DFT results

cassiterite (SnO2), Fe at the Sn position (Fe_Sn), charge state +1, 3 unpaired electrons, free-carrier scattering neglected, defect concentration 1 × 10²⁰ cm⁻³, T = 300 K, RTA | HSE06 (partly with r2SCAN force constants) + T-matrix and Boltzmann transport (remark: the same calculation in r2SCAN missed its lab check on dopants that give free carriers; the defect's scattering is probably a little low; leaves out scattering by the defect's spin or reorientation; the change in the bonds probably reaches beyond the atoms calculated) | phonon frequency at 50% cumulative lattice thermal conductivity 2.6 THz | mean free path below which phonons carry 50% of the heat 90 nm